Computed values

crystal & functional & remark & result \\
\hline
fcc Al(111) on top of orthorhombic BiF3(100) & r²SCAN+rVV10 & this method failed a lab check: work of separation & work of separation 1.15 J/m² \\
cubic ZrN(100) on top of cubic TiN(100) & r²SCAN+rVV10 & - & work of separation 1.33 J/m²; shortest distance across 2.28 Å; contact potential -0.602 eV \\